Compound, System, Functional, Remark, (+2/+1) charge transition level above the VBM of amorphous InGaZnO4 [eV]
V_O defect in the interface region of a-SiO2 on a-InGaZnO4, 2.2 Å into the amorphous InGaZnO4 from interface 1, DFT-HSE06, one site in one model; one charge is only metastable; the glass itself may hold the carrier; a lower structure may be missing; this method missed its lab check, 3.27